The point defect Pb_{Sc} in a sheet of ScSbS3 (x_Pb = 25%) was studied in GGA-PBE (remark: doubtful), where its workfunction equals 6.20 eV. Within RPBE, a (0 1 0)-oriented surface of ScGaAlN3 (Imm2, no. 44) (8.7-Å-thick slab) is found to have a conduction band minimum below the vacuum level of 2.31 eV. Within PET-MAD-S 1.6 (machine-learned potential), InAl4GaN6 (Pm, no. 6) is found to have a B_0 of 192 GPa. The point defect As_{Sn} in ordered Sn0.25Si0.75 (P-4m2, no. 115) (1-in-8 replacement) was studied in GGA-PBEsol, where its lattice parameter a equals 3.996 Å, its lattice parameter c equals 5.726 Å, its average bond length at the dopant site (4 nearest neighbors) equals 2.442 Å and its change in average atomic volume equals -1.672 %.